Calculated properties

Calculations on an In atom (bonded to 4 O at 2.03 to 2.22 Å; 2.9 Å from the defect's centre; 5.7 Å into the amorphous InGaZnO4 from the other interface) at an O vacancy with added Cl (charge +1; 6.4 Å into the amorphous InGaZnO4 from the interface) in a stack of a-SiO2 on a-InGaZnO4 (model 2) with HSE06 hybrid DFT (remark: one small model of the interface; includes a wider rearrangement of the stack) yield an intrinsic-atomic-orbital (IAO) charge of In (ground state) of 1.18 e. With harmonic transition-state theory on rev-vdW-DF2, we obtain for RuCl2(CO)3* dissociation to RuCl(CO)3* + Cl* on H/Ru(0001) with 9.8 H atoms/nm² (1.02 nm² cell) (remark: this method missed its lab check on clean surfaces' barriers; may be too fast, as any rise to the separated fragments isn't counted) a log10 of the forward rate constant in s⁻¹ (200 °C) of 11.8, a log10 of the forward rate constant in s⁻¹ (300 °C) of 12.0, a log10 of the forward rate constant in s⁻¹ (400 °C) of 12.1 and a log10 of the reaction probability per collision from the gas (300 °C, if the layer doesn't block it) of 0.0. With r2SCAN+rVV10, we obtain for the band of the twist of SiH2 bonded to two O (mixed with the bend of OH bonded to two Zn; one mode per cell) at the reacting site after the step O-H* + O-SiH3* → (O)2SiH2* + H2 (earlier: SiH3(NiPr2) binds at O-H and loses NiPr2 as HNiPr2) on a-InGaZnO4 surface at a coverage of 6.9 OH/nm² (1.2 nm² cell) (remark: such values missed their lab check in r2SCAN+rVV10; one small patch, and a learned potential made the glass; the product may have lower forms) a harmonic wavenumber of 747 cm-1 and a harmonic wavenumber with D in place of H of 547 cm-1. Calculations on an ordered monolayer of the aminosilane C22H49NSi (O-H* + R-SiMe2(NMe2) → O-SiMe2R* + HNMe2, R = octadecyl) on Si(111), with one OH on each top Si atom (2.61 molecules per nm², 1 per cell) with optB88-vdW on rev-vdW-DF2 geometries (remark: this kind of calculation missed its lab check; such changes were mostly too negative) yield a change in work function on coating (the step in the vacuum level, with no band bending) of -0.19 eV. Calculations on the band of the Ge-O stretch of OH bonded to Ge (3 modes per cell) at the reacting site before the step O-H* + MoO2Cl2 → O-MoO2Cl* + HCl on Ge(100)-(2×1), with one OH and one H on each dimer, and every OH on the same side of the row (1.3 nm² cell) with rev-vdW-DF2 yield a mean length of the stretching bonds of 1.837 Å. Calculations on an O atom (bonded to 1 P at 1.64 Å and 1 Ge at 1.75 Å with an angle of 120°; bonded to the added P; 5.2 Å into the amorphous GeO2 from the interface) at a Ge dangling bond (backed by three O) with P in place of the Ge (charge 0; 5.1 Å into the amorphous GeO2 from the interface) in a stack of nitrided GeO2 on Ge(001) with HSE06 ΔSCF (remark: atoms' shifts narrowly missed their lab check; one small model of the interface) yield a core-level O 1s binding-energy shift (relative to the same atom without the defect) of 0.25 eV. With DD-RSH-CAM, we obtain for Ti(Al) in ordered In0.5Al0.5P in P-4m2 (remark: this method missed its lab check) a highest stable charge of 1 e and a lowest stable charge of -1 e. Calculations on an O atom (bonded to 2 In and 2 Zn; 2.70 Å from the defect) at an O vacancy holding one H (charge +1; as H on metal; the missing O was bonded to 2 In and 2 Zn; nearest metals Zn at 2.2 Å, Zn at 2.3 Å, In at 2.3 Å, In at 2.6 Å and In at 3.0 Å) in amorphous oxide of In and Zn in the atomic ratio 2:1 with r2SCAN meta-GGA (remark: not checked against measurements; a learned potential made the glass; without the cell's charged background, about 0.2 eV higher per unit of positive charge; with the core hole its sign may differ) yield an initial-state O 1s binding-energy shift (relative to its element's mean in the defect-free film) of 0.34 eV and an initial-state O 1s binding-energy shift (relative to the same atom without the defect) of 0.40 eV.